gaseous InO(OH)⁺, doublet, cation of: hydroxooxoindium by ωB97X-D3(BJ) -> shortest In-O distance (center to ligand) 1.881 Å, longest In-O distance (center to ligand) 1.928 Å, O-In-O angle 174 degrees